Computed values

Calculations on FeOsO4 [Pnc2] (couplings: orders-hse06, transition: Néel, kelvin: 300) with HSE06 fit to orders, Monte Carlo (remark: classical, and 1140 K with the quantum factor) yield a Néel temperature by the fit to orders in HSE06 of 734 K.
With HSE06 fit to orders, Monte Carlo, we obtain for SrErCuFeO5 [P4mm] (couplings: orders-hse06, transition: Néel, kelvin: 300) (remark: classical, and 699 K with the quantum factor) a Néel temperature by the fit to orders in HSE06 of 315 K.